{"compound": "SnSiO4", "space_group": "No. 65", "system": "+1.2% biaxial strain in the (010) plane", "method": "MACE-MPA-0 (machine-learned potential)", "cell volume per atom [Å3/atom]": 10}
{"compound": "TiMoGeSi3", "space_group": "No. 5", "system": "-1.5% biaxial strain in the (001) plane", "method": "DFT (PBEsol)", "calculated bandgap [eV]": 0.0}